| Formula | Case | Method | Remark | Result |
|---|---|---|---|---|
| dried a-SiO2 with strained, exposed Si sites and 1.4 free OH/nm² | reaction [C6H5N]H* + Ru(EtCp)2 → [C6H5N]Ru(EtCp)* + EtCpH (Ru(EtCp)2 = bis(ethylcyclopentadienyl)ruthenium) at a full inhibitor layer of aniline (bound by aniline → C6H6N* + H*; 1.4 per nm²), 1.45 nm² surface unit cell | r2SCAN+rVV10 | one patch of a glass that a learned potential made; the slab has a lower form | length of the reacting H–C bond in the transition-state structure 1.36 angstrom; length of the reacting Ru–N bond in the transition-state structure 2.31 angstrom; length of the reacting N–H bond in the transition-state structure 1.33 angstrom; shortest of the 5 reacting Ru–C distances at the transition state 2.18 angstrom; longest reacting Ru–C distance at the TS (of 5) 3.01 angstrom |
| amorphous HfO2 with 6.7 OH per nm² | HfCl4 adsorbed on a full inhibitor layer of HCOOH (bound by HCOOH + OH* → CHO2* + H2O; 6.7 per nm²), 1.19 nm² cell | transition-state theory on rev-vdW-DF2//r2SCAN+rVV10 | not checked against measurements; one patch of a glass that a learned potential made; with estimated vibrations | Arrhenius activation energy Ea,des for desorption of the intact molecule, T = 250 °C 0.93 eV; lg(k_des/s⁻¹), molecular desorption, T = 150 °C 7.6; lg(k_des/s⁻¹), molecular desorption, T = 250 °C 9.7; lg(k_des/s⁻¹), molecular desorption, T = 350 °C 11.1 |
| clean (111) facet of Cu | dicarbonyl(cyclopentadienyl)(ethyl)ruthenium adsorbed on a full inhibitor layer of aniline (bound by aniline → C6H6N* + ½ H2; 5.4 per nm²), 1.48 nm² surface unit cell | r2SCAN+rVV10 | not checked against measurements | non-dissociative adsorption energy (negative if bound) -0.48 eV |
| bare TiN(100) | Mo(CO)6 adsorbed on a full inhibitor layer of 2,2,6,6-tetramethyl-3,5-heptanedione (enol) (bound by Hthd → C11H19O2* + ½ H2; 1.7 per nm²), 1.78 nm² cell | r2SCAN+rVV10 | its electronic state is in doubt | nearest-neighbor distance from the molecule's O to inhibitor H 2.55 angstrom; vertical distance of the precursor's Mo above the undisturbed layer's highest heavy atom 2.0 angstrom; Bader charge of the adsorbate -0.14 e |